1. loss of one H atom from adsorbed CCHC(C)O to the Mo(110) surface, leaving CCC(C)O* and H*: harmonic transition-state theory on RPBE//rev-vdW-DF2 log₁₀ of the forward rate constant kf (s⁻¹) at 200 °C 2.2, log₁₀ of the forward rate constant kf (s⁻¹) at 300 °C 4.1, log₁₀ of the forward rate constant kf (s⁻¹) at 400 °C 5.5, log10 of the backward rate constant in site⁻¹ s⁻¹ at 300 °C and unit coverages 5.4
2. *PH₃ → *PH₂ + *H on NiSi₂(111) (Si-terminated): harmonic transition-state theory on rev-vdW-DF2 (remark: this method missed its lab check on barriers) log₁₀ of the forward rate constant kf (s⁻¹) at 200 °C 10.0, log₁₀ of the forward rate constant kf (s⁻¹) at 300 °C 10.4, log₁₀ of the forward rate constant kf (s⁻¹) at 400 °C 10.6, log10 of the backward rate constant in site⁻¹ s⁻¹ at 300 °C and unit coverages 4.4, reactive sticking coefficient at 300 °C (log10) -2.2
3. reaction Ru(EtCp)2* + O* → Ru(cyclo[C(CHCH3)CHCHCHCH])(EtCp)* + OH* on Ru(0001): harmonic transition-state theory on optB88-vdW//rev-vdW-DF2 (remark: the same calculation in rev-vdW-DF2 missed its lab check on barriers; no saddle, and the path may rise further) log10 of the forward rate coefficient in s⁻¹ per surface site at 200 °C, for unit coverages of the reactants -1.5, log10 of the forward rate coefficient in s⁻¹ per surface site at 300 °C, for unit coverages of the reactants 1.0, log10 of the forward rate coefficient in s⁻¹ per surface site at 400 °C, for unit coverages of the reactants 2.8, log10 of the backward rate constant in site⁻¹ s⁻¹ at 300 °C and unit coverages -9.4
4. the reaction SiClN(CH3)2* → SiN(CH3)2* + Cl* on Si-terminated PtSi(011) (axes b < a < c): harmonic transition-state theory on rev-vdW-DF2 (remark: this method missed its lab check on barriers) log₁₀ of the forward rate constant kf (s⁻¹) at 200 °C 5.9, log₁₀ of the forward rate constant kf (s⁻¹) at 300 °C 7.3, log₁₀ of the forward rate constant kf (s⁻¹) at 400 °C 8.3, log10 of the backward rate constant in site⁻¹ s⁻¹ at 300 °C and unit coverages 5.0
5. the reaction C2* → 2 C* on N-terminated ε-TaN(10-11): harmonic transition-state theory on RPBE//rev-vdW-DF2 (remark: a much lower path may exist) log₁₀ of the forward rate constant kf (s⁻¹) at 200 °C -20.8, log₁₀ of the forward rate constant kf (s⁻¹) at 300 °C -14.9, log₁₀ of the forward rate constant kf (s⁻¹) at 400 °C -10.8, log10 of the backward rate constant in site⁻¹ s⁻¹ at 300 °C and unit coverages -6.9
6. CHNH(ads) → CH(ads) + NH(ads) on mixed-terminated (N/Ti) TiN(100): harmonic transition-state theory on RPBE//rev-vdW-DF2 log₁₀ of the forward rate constant kf (s⁻¹) at 200 °C -5.9, log₁₀ of the forward rate constant kf (s⁻¹) at 300 °C -2.6, log₁₀ of the forward rate constant kf (s⁻¹) at 400 °C -0.3, log10 of the backward rate constant in site⁻¹ s⁻¹ at 300 °C and unit coverages 6.7
7. IrO(CH₂CHCH₂)(a) → IrO(a) + CH₂CHCH₂(a) on the iridium (111) surface: harmonic transition-state theory on optB88-vdW//rev-vdW-DF2 (remark: the same calculation in rev-vdW-DF2 missed its lab check on barriers) log₁₀ of the forward rate constant kf (s⁻¹) at 200 °C 8.2, log₁₀ of the forward rate constant kf (s⁻¹) at 300 °C 9.0, log₁₀ of the forward rate constant kf (s⁻¹) at 400 °C 9.6, log10 of the backward rate constant in site⁻¹ s⁻¹ at 300 °C and unit coverages 3.5
8. reaction Mo(C6H6)2* → Mo(cyclo[CCHCHCHCHCH])(C6H6)* + H* on Si-terminated tetragonal MoSi2(112): harmonic transition-state theory on rev-vdW-DF2 (remark: this method missed its lab check on barriers; the barrier may be too low, as DFT didn't follow the whole path; no saddle, as the path falls straight to the products) log₁₀ of the forward rate constant kf (s⁻¹) at 200 °C 8.8, log₁₀ of the forward rate constant kf (s⁻¹) at 300 °C 9.5, log₁₀ of the forward rate constant kf (s⁻¹) at 400 °C 10.0, log10 of the backward rate constant in site⁻¹ s⁻¹ at 300 °C and unit coverages -9.7, reactive sticking coefficient at 300 °C (log10) 0.0
9. H transfer from adsorbed CpH to the Al/Rh-terminated RhAl(110) surface to form adsorbed Cp: harmonic transition-state theory on RPBE//rev-vdW-DF2 log₁₀ of the forward rate constant kf (s⁻¹) at 200 °C 4.1, log₁₀ of the forward rate constant kf (s⁻¹) at 300 °C 5.8, log₁₀ of the forward rate constant kf (s⁻¹) at 400 °C 6.9, log10 of the backward rate constant in site⁻¹ s⁻¹ at 300 °C and unit coverages 4.2, reactive sticking coefficient at 300 °C (log10) -9.2
10. dissociation of Mo(HBr)(NH₂)Br₃* into Mo(NH₂)Br₃* and HBr* on Mo/N-terminated β-Mo₂N(001): harmonic transition-state theory on r²SCAN+rVV10//rev-vdW-DF2 (remark: the same calculation in rev-vdW-DF2 missed its lab check on barriers; may include the slab's own magnetism) log₁₀ of the forward rate constant kf (s⁻¹) at 200 °C 11.4, log₁₀ of the forward rate constant kf (s⁻¹) at 300 °C 11.8, log₁₀ of the forward rate constant kf (s⁻¹) at 400 °C 12.0, log10 of the backward rate constant in site⁻¹ s⁻¹ at 300 °C and unit coverages 9.7
11. the reaction CH2CC* → CH2C* + C* on Al-terminated Al3Ti(110): harmonic transition-state theory on optB88-vdW//rev-vdW-DF2 (remark: the same calculation in rev-vdW-DF2 missed its lab check on barriers; the saddle has no imaginary mode on a rigid slab) log₁₀ of the forward rate constant kf (s⁻¹) at 200 °C 2.6, log₁₀ of the forward rate constant kf (s⁻¹) at 300 °C 4.4, log₁₀ of the forward rate constant kf (s⁻¹) at 400 °C 5.6, log10 of the backward rate constant in site⁻¹ s⁻¹ at 300 °C and unit coverages 8.0
12. *Ta(C₂H₅)Br₄ → *TaBr₄ + *C₂H₅ on the Al-terminated (110) facet of Al₃Ta: harmonic transition-state theory on optB88-vdW//rev-vdW-DF2 (remark: the same calculation in rev-vdW-DF2 missed its lab check on barriers; the barrier may be too low, as DFT didn't follow the whole path) log₁₀ of the forward rate constant kf (s⁻¹) at 200 °C 11.2, log₁₀ of the forward rate constant kf (s⁻¹) at 300 °C 11.5, log₁₀ of the forward rate constant kf (s⁻¹) at 400 °C 11.7, log10 of the backward rate constant in site⁻¹ s⁻¹ at 300 °C and unit coverages 1.2
13. the reaction SiH(CH3)2* → Si(CH3)2* + H* on W(110): harmonic transition-state theory on rev-vdW-DF2 (remark: this method missed its lab check on barriers) log₁₀ of the forward rate constant kf (s⁻¹) at 200 °C 12.1, log₁₀ of the forward rate constant kf (s⁻¹) at 300 °C 12.4, log₁₀ of the forward rate constant kf (s⁻¹) at 400 °C 12.5, log10 of the backward rate constant in site⁻¹ s⁻¹ at 300 °C and unit coverages 10.3
14. the reaction Al(N(CH3)3)* → Al* + N(CH3)3* on Rh(111) precovered with 11.9 AlF per nm², 1.01 nm² cell: harmonic transition-state theory on rev-vdW-DF2 (remark: this method missed its lab check on clean surfaces' barriers; the layer rearranges into a higher form than its reference, and a lower one may exist; the search may have missed a lower arrangement of the layer; only an estimate, as no saddle converged) log₁₀ of the forward rate constant kf (s⁻¹) at 200 °C 10.4, log₁₀ of the forward rate constant kf (s⁻¹) at 300 °C 11.0, log₁₀ of the forward rate constant kf (s⁻¹) at 400 °C 11.4, log10 of the backward rate constant in site⁻¹ s⁻¹ at 300 °C and unit coverages 10.9
15. reaction iPr-amd* → CH3CH(CH3)NC(CH3)NC(CH3)CH3* + H* on Cu(111), iPr-amd: N,N'-diisopropylacetamidinate: harmonic transition-state theory on rev-vdW-DF2 (remark: this method missed its lab check on barriers) log₁₀ of the forward rate constant kf (s⁻¹) at 200 °C 3.4, log₁₀ of the forward rate constant kf (s⁻¹) at 300 °C 5.1, log₁₀ of the forward rate constant kf (s⁻¹) at 400 °C 6.3, log10 of the backward rate constant in site⁻¹ s⁻¹ at 300 °C and unit coverages 9.8
16. elementary step AlH(CH₃)₂* → Al(CH₃)₂* + H* over Al/Sc-terminated Al₃Sc(111) with 16.4 Al adatoms per nm², 1.16 nm² surface supercell: harmonic transition-state theory on optB88-vdW//rev-vdW-DF2 (remark: the same calculation in rev-vdW-DF2 missed its lab check on clean surfaces' barriers; the surface itself rearranges; the layer rearranges into a lower form than its reference; an adsorbed state may be short-lived; the barrier may be too high, as the path starts above the reactants' lowest state; counts from the reactant's rearranged layer) log₁₀ of the forward rate constant kf (s⁻¹) at 200 °C 8.5, log₁₀ of the forward rate constant kf (s⁻¹) at 300 °C 9.4, log₁₀ of the forward rate constant kf (s⁻¹) at 400 °C 10.0, log10 of the backward rate constant in site⁻¹ s⁻¹ at 300 °C and unit coverages 10.1
17. CHNC(CH₃)NC + O → CNC(CH₃)NC + OH reaction with all species adsorbed on Ni(111): harmonic transition-state theory on optB88-vdW//rev-vdW-DF2 (remark: the same calculation in rev-vdW-DF2 missed its lab check on barriers) log10 of the forward rate coefficient in s⁻¹ per surface site at 200 °C, for unit coverages of the reactants 3.7, log10 of the forward rate coefficient in s⁻¹ per surface site at 300 °C, for unit coverages of the reactants 5.6, log10 of the forward rate coefficient in s⁻¹ per surface site at 400 °C, for unit coverages of the reactants 6.8, log10 of the backward rate constant in site⁻¹ s⁻¹ at 300 °C and unit coverages 0.1
18. surface reaction AlFI₂* → AlI₂* + F* on the Al-terminated γ-TiAl(110) surface: harmonic transition-state theory on optB88-vdW//rev-vdW-DF2 (remark: the same calculation in rev-vdW-DF2 missed its lab check on barriers) log₁₀ of the forward rate constant kf (s⁻¹) at 200 °C 7.5, log₁₀ of the forward rate constant kf (s⁻¹) at 300 °C 8.5, log₁₀ of the forward rate constant kf (s⁻¹) at 400 °C 9.2, log10 of the backward rate constant in site⁻¹ s⁻¹ at 300 °C and unit coverages 11.0, reactive sticking coefficient at 300 °C (log10) 0.0
19. the reaction CH2NH* → CH2N* + H* on Ni-terminated δ-Ni2Si(100) (axes b < a < c): harmonic transition-state theory on r²SCAN+rVV10//rev-vdW-DF2 (remark: the same calculation in rev-vdW-DF2 missed its lab check on barriers) log₁₀ of the forward rate constant kf (s⁻¹) at 200 °C 0.0, log₁₀ of the forward rate constant kf (s⁻¹) at 300 °C 2.3, log₁₀ of the forward rate constant kf (s⁻¹) at 400 °C 3.9, log10 of the backward rate constant in site⁻¹ s⁻¹ at 300 °C and unit coverages 3.2, reactive sticking coefficient at 300 °C (log10) -0.4
20. decomposition of adsorbed Ru(CH₂C(CH)CH₂)(CO)₃ into adsorbed Ru(CO)₃ and adsorbed CH₂C(CH)CH₂ on the Al-terminated (100) surface of RuAl: harmonic transition-state theory on r²SCAN+rVV10//rev-vdW-DF2 (remark: the same calculation in rev-vdW-DF2 missed its lab check on barriers) log₁₀ of the forward rate constant kf (s⁻¹) at 200 °C 8.4, log₁₀ of the forward rate constant kf (s⁻¹) at 300 °C 9.3, log₁₀ of the forward rate constant kf (s⁻¹) at 400 °C 9.9, log10 of the backward rate constant in site⁻¹ s⁻¹ at 300 °C and unit coverages 2.6
21. reaction Ti(N(CH3)2)2Cl2* → Ti(N(CH3)2)2Cl* + Cl* on Si-terminated C54-TiSi2(111): harmonic transition-state theory on optB88-vdW//rev-vdW-DF2 (remark: the same calculation in rev-vdW-DF2 missed its lab check on barriers) log₁₀ of the forward rate constant kf (s⁻¹) at 200 °C 3.7, log₁₀ of the forward rate constant kf (s⁻¹) at 300 °C 5.3, log₁₀ of the forward rate constant kf (s⁻¹) at 400 °C 6.5, log10 of the backward rate constant in site⁻¹ s⁻¹ at 300 °C and unit coverages 9.1, reactive sticking coefficient at 300 °C (log10) -0.8
22. CHOH* → HCO* + H* on Al/Ir-terminated IrAl(110): harmonic transition-state theory on optB88-vdW//rev-vdW-DF2 (remark: the same calculation in rev-vdW-DF2 missed its lab check on barriers) log₁₀ of the forward rate constant kf (s⁻¹) at 200 °C 10.7, log₁₀ of the forward rate constant kf (s⁻¹) at 300 °C 11.1, log₁₀ of the forward rate constant kf (s⁻¹) at 400 °C 11.5, log10 of the backward rate constant in site⁻¹ s⁻¹ at 300 °C and unit coverages 4.0
23. the reaction Ni(CH2CHCH2)(Cp)* + H* → Ni(CH2CHCH2)* + CpH* on Al/Ni-terminated NiAl(110): harmonic transition-state theory on RPBE//rev-vdW-DF2 (remark: the path may rise further; only an estimate, as no saddle converged) log10 of the forward rate coefficient in s⁻¹ per surface site at 200 °C, for unit coverages of the reactants -10.4, log10 of the forward rate coefficient in s⁻¹ per surface site at 300 °C, for unit coverages of the reactants -6.5, log10 of the forward rate coefficient in s⁻¹ per surface site at 400 °C, for unit coverages of the reactants -3.7, log10 of the backward rate constant in site⁻¹ s⁻¹ at 300 °C and unit coverages -3.9
24. the reaction SiF* + H* → HF* + Si* on Si-terminated NbSi2(10-12): harmonic transition-state theory on optB88-vdW//rev-vdW-DF2 (remark: the same calculation in rev-vdW-DF2 missed its lab check on barriers) log10 of the forward rate coefficient in s⁻¹ per surface site at 200 °C, for unit coverages of the reactants -11.2, log10 of the forward rate coefficient in s⁻¹ per surface site at 300 °C, for unit coverages of the reactants -6.9, log10 of the forward rate coefficient in s⁻¹ per surface site at 400 °C, for unit coverages of the reactants -4.0, log10 of the backward rate constant in site⁻¹ s⁻¹ at 300 °C and unit coverages 7.1
25. reaction Ru(acac)2(CO)2* → Ru(acac)(CO)2* + acac* on Ru/Si-terminated CsCl-type RuSi(110), acac: acetylacetonate: harmonic transition-state theory on RPBE//rev-vdW-DF2 (remark: DFT didn't follow the whole path; the reactant is unbound in this method, so this means little) log₁₀ of the forward rate constant kf (s⁻¹) at 200 °C -0.3, log₁₀ of the forward rate constant kf (s⁻¹) at 300 °C 2.0, log₁₀ of the forward rate constant kf (s⁻¹) at 400 °C 3.6